Simulation summary

Q: What does r²SCAN give for tetragonal LaMg$_2$H$_7$ [P4$_1$2$_1$2]?
A: The ordinary index of refraction n$_o$ (E ⊥ c) is 2.329 and the refractive index for light polarized along the c axis is 2.362.